Calculated properties

| crystal | symmetry | case | theory | remark | energy relative to the P2/m order [meV/atom] |
|---|---|---|---|---|---|
| triclinic CoPtSe4 | P1, triclinic | - | r2SCAN meta-GGA | doubtful: it includes the strain energy of another functional's geometry | -0.103 |
| La4PtSeS2 | Imma | Imma order with 62% unlike pairs | HSE06 hybrid DFT | doubtful: it includes the strain energy of another functional's geometry | 7.301 |
| orthorhombic MgPbSn2Te4 | Imma, orthorhombic | 46% unlike-species pairs, Imma ordering | HSE06 hybrid DFT | doubtful: it includes the strain energy of another functional's geometry | -0.064 |
| orthorhombic Y4SiPTeSe | Imma, orthorhombic | 100% unlike-species pairs, C2/m ordering | HSE06 hybrid DFT | doubtful: it includes the strain energy of another functional's geometry | 75.34 |
| orthorhombic Ca2LaInS4 | Imma, orthorhombic | 46% unlike-species pairs, Imma ordering | r2SCAN meta-GGA | - | 0.032 |
| Mg3Y2Lu2Co2 | C2/m | C2/m order with 42% unlike pairs | HISS | doubtful: it includes the strain energy of another functional's geometry | -5.058 |
| Ba2SrCdTe4 | Imma | Imma order with 46% unlike pairs | r2SCAN meta-GGA | - | 0.114 |